A Pd atom occupying a Hf lattice site in monoclinic hafnia (spin state with total moment 1 μB for defect charge -1 and 0 μB for defect charge -2, metastable form of the defect at charge -1) was studied in r²SCAN, where its generalized coordinate change ΔQ, charge states -1/-2 equals 5.70 amu^½ Å and its max. atomic displacement, -1/-2 equals 0.48 angstrom.

Mg on Si's site in 4H-SiC (P63mc) (on the quasi-cubic site of Si, net spin 1 μB at charge -1 and 0 μB at charge -2) was studied in r²SCAN, where its generalized coordinate change ΔQ, charge states -1/-2 equals 0.61 amu^½ Å and its max. atomic displacement, -1/-2 equals 0.05 angstrom.

An oxygen–silicon divacancy in low quartz (silica) (spin magnetic moments of 1 and 0 μB in charge states -1 and -2, respectively) was studied in r²SCAN (remark: it has rearranged away from the named sites), where its generalized coordinate change ΔQ, charge states -1/-2 equals 2.48 amu^½ Å and its max. atomic displacement, -1/-2 equals 0.32 angstrom.

A Be atom occupying an Al lattice site paired with the Al vacancy in wurtzite aluminum nitride (No. 186) (spin state with total moment 1 μB for defect charge +1 and 0 μB for defect charge 0, metastable form of the defect at charge 0) was studied in HSE (remark: the same atoms are lower as another defect), where its generalized coordinate change ΔQ, charge states +1/0 equals 1.24 amu^½ Å and its max. atomic displacement, +1/0 equals 0.11 angstrom.

A Nb atom occupying a Si lattice site in β-silicon nitride (spin magnetic moments of 2 and 1 μB in charge states -1 and -2, respectively) was studied in r²SCAN, where its generalized coordinate change ΔQ, charge states -1/-2 equals 2.21 amu^½ Å and its max. atomic displacement, -1/-2 equals 0.18 angstrom.

A lattice vacancy paired with the O interstitial in diamond cubic silicon (No. 227) (spin magnetic moments of 0 and 1 μB in charge states 0 and -1, respectively) was studied in DD-r2SCAN, where its generalized coordinate change ΔQ, charge states 0/-1 equals 2.00 amu^½ Å and its max. atomic displacement, 0/-1 equals 0.16 angstrom.

Within r²SCAN, As on N's site next to a vacancy of Ga in wurtzite GaN (P63mc) (net spin 1 μB at charge 0 and 0 μB at charge -1) (remark: the same atoms are lower as another defect; it has rearranged away from the named sites; one charge is never the lowest (negative U)) is found to have a generalized coordinate change ΔQ, charge states 0/-1 of 10.73 amu^½ Å and a max. atomic displacement, 0/-1 of 0.98 angstrom.

P on O's site in InGaZnO4 (P2/m) (with its cations ordered, on the O site with 2 Ga + 2 Zn neighbours at a mean 2.03 Å, net spin 1 μB at charge 0 and 0 μB at charge -1, in a metastable form at charge -1) was studied in DD-r2SCAN (remark: one charge is never the lowest (negative U)), where its generalized coordinate change ΔQ, charge states 0/-1 equals 5.17 amu^½ Å and its max. atomic displacement, 0/-1 equals 0.40 angstrom.